Calculated properties

Compound	Symmetry	System	Theory	Remark	Formation energy E_f [eV]
trigonal PtMoSe3Te	P3m1, No. 156	neutral v_{Mo} defect, 24-atom cell, μi = μi(pure element)	SCAN	doubtful: it includes the strain energy of another functional's geometry	3.55